Calculated properties

Calculations on HfGe2O6 (P42/mnm) (temperature: 300, grain: 20, mass of: Hf, mass: 72.6) with Boltzmann equation in PET-MAD, on a structure that the potential relaxed and DFT didn't, with Hf's mass set to 72.6 yield an average lattice thermal conductivity at room temperature for a grain size of 20 nm (BTE, machine-learning potential, atomic mass of one element changed) of 7.05 W m⁻¹ K⁻¹. Calculations on orthorhombic MgTiSb2O8 (Cmm2, #35) (temperature: 300, grain: 20, mass of: Ti, mass: 121.8) with Boltzmann equation in PET-MAD, on a structure that the potential relaxed and DFT didn't, with Ti's mass set to 121.8 yield an average lattice thermal conductivity at room temperature for a grain size of 20 nm (BTE, machine-learning potential, atomic mass of one element changed) of 5.43 W m⁻¹ K⁻¹.